Q: What does optB88-vdW give for PbSnO2 in P4mm (remark: without LO-TO splitting)?
A: The maximum zone-center phonon frequency (no LO-TO splitting) is 404 1/cm.

Q: What does DFT-PBEsol give for CsFeS2 in Immm (+3% biaxial strain in the (001) plane, other dimensions held)?
A: The calculated minimum direct band gap is 0.908 eV.